Computed values

formula  symmetry  case  theory  result
tetragonal Ba3Sn4Bi  I4/mcm, No. 140  -  r²SCAN+rVV10  heat of formation -0.80 eV atom⁻¹
BaAg3Cd2  P6/mmm  (20-21) surface  r²SCAN  surface energy 0.68 J/m^2
tetragonal LaLuPt  P4/nmm, No. 129  -  r²SCAN+D4  heat of formation -0.96 eV atom⁻¹
monoclinic Mo5Cr11(011) surface  Pm, No. 6  -  r²SCAN+rVV10  surface energy 3.00 J/m^2